Computed values

Compound & System & Theory & Remark & Result \\
\hline
pristine W(110) & reaction C4H11O3Si* + H2 → Si(nBu)(OH)3 + H* at a full inhibitor layer of butyltrihydroxysilane (bound by Si(nBu)(OH)3 → SiC4H11O3* + ½ H2; 5.4 per nm²), 1.48 nm² supercell, gas pressure 10 Pa & transition-state theory on r2SCAN+rVV10 & this method missed its lab check on layers' densities and losses; a higher saddle may lie on the way; may be too slow, as its settled product isn't used & decadic logarithm of the reverse reaction rate constant, k in s⁻¹, at 250 °C 10.1; lg of the reactive collision probability at the surface at 250 °C -18.3 \\
pristine Ru(0001) & reaction [C4H9Si]H* + Ru(EtCp)2 → [C4H9Si]Ru(EtCp)* + EtCpH (Ru(EtCp)2 = bis(ethylcyclopentadienyl)ruthenium) at a full inhibitor layer of butylsilane (bound by SiH3(nBu) → SiC4H10* + H2; 6.3 per nm²), 1.57 nm² supercell, gas pressure 10 Pa & transition-state theory on optB88-vdW//r2SCAN+rVV10 & not checked against measurements; from a constrained structure, not a true saddle; the reference layer relaxed to a lower form; with estimated vibrations & log10 k$_{fwd}$ (k$_{fwd}$ in s⁻¹, adsorbed reactant) at 250 °C -92.4 \\
amorphous HfO2 with 6.7 OH per nm², carrying the product of O-H* + Ru(C6H6)(chd) → O-Ru(C6H6)(chd·H)* & reaction Ru(C6H6)(chd·H)* + H2 → RuH(C6H6)* + chd·H2, 1.19 nm² cell & rev-vdW-DF2//r2SCAN+rVV10 & not checked against measurements; one patch of a glass that a learned potential made & ΔE$_{r}$ for non-interacting reactants going to non-interacting products, with the surface annealed -0.12 eV \\
pristine Cu(110) & tetrakis(dimethylamido)hafnium adsorbed on a full inhibitor layer of aniline (bound by aniline → C6H6N* + ½ H2; 3.7 per nm²), simulation cell cross-section 1.08 nm² & transition-state theory on rev-vdW-DF2//r2SCAN+rVV10 & not checked against measurements; with estimated vibrations & lg(k$_{des}$/s⁻¹), molecular desorption, T = 150 °C 12.6 \\
OH-terminated amorphous SiO$_{2}$ (4.1 OH nm⁻²) & reaction [C7H5O2]* + Ru(tmm)(CO)3 → [C7H5O2]Ru(tmm)(CO)2* + CO (Ru(tmm)(CO)3 = tricarbonyl(trimethylenemethane)ruthenium) at a full inhibitor layer of benzoic acid (bound by PhCOOH + OH* → C7H5O2* + H2O; 3.4 per nm²), less one molecule per cell,, simulation cell cross-section 1.45 nm² & optB88-vdW//r2SCAN+rVV10 & not checked against measurements; an unconfirmed saddle; one patch of a glass that a learned potential made; the slab has a lower form & TS energy relative to separated reactants 0.64 eV; activation barrier from the adsorbed state 1.72 eV \\
bare TiN(100) & reaction [C2H5S2]* + Ru(tmm)(CO)3 → [C2H5S2]Ru(tmm)(CO)2* + CO (Ru(tmm)(CO)3 = tricarbonyl(trimethylenemethane)ruthenium) at a full inhibitor layer of 1,2-ethanedithiol (bound by ethanedithiol → C2H5S2* + ½ H2; 3.4 per nm²), less one molecule per cell,, 1.78 nm² cell & r2SCAN+rVV10 & not checked against measurements; a higher saddle may lie on the way; an unconfirmed saddle; the reference layer relaxed to a lower form & TS energy relative to separated reactants 0.83 eV; activation barrier from the adsorbed state 1.73 eV \\